[r²SCAN] monoclinic Pd6Au5Ag [P2/m]: DOS within ~0.4 eV of E_F = 0.734 states/eV per atom
[LDA] monoclinic Y4SiPTeSe [P2/m] (remark: doubtful: it includes the strain energy of another functional's geometry): energy of mixing ΔE_mix (reference states: Y4SiPSe2 and Y4SiPTe2, both in space group P2/m) = 14.43 meV atom⁻¹
[LDA] Li2TlMnBr6 [P-1], (100) surface, 20.8 Å film: vacuum work function = 5.7 eV
[GGA-PBEsol] monoclinic NiV2O6 (001) surface [C2/c], 10.6 Å thick film: ionisation energy = 7.2 eV
[PBEsol+DMFT] tetragonal La2NiN2 [I4/mmm], O-on-N substitution, 1-in-10 replacement: largest long-lived d-shell local moment in the paramagnetic state = 0.013 μ_B, largest equal-time local magnetic moment of any d shell = 0.897 μ_B
[r²SCAN] monoclinic ordered Zr0.5Ti0.5O2 (001) surface [P2_1], 10.2 Å thick film: nearest-neighbor distance averaged over all atoms = 1.937 Å, film thickness t from the outermost nuclear positions = 9.828 Å, shortest interatomic distance d_min = 1.814 Å
[LDA] orthorhombic MnNiGe (010) surface, 7.3 Å thick film: vacuum work function = 4.4 eV
[PET-MAD-S 1.6+D3(BJ) (machine-learned potential)] KNa3Cu4S4 [C2/m]: atomic volume = 18 Å3/atom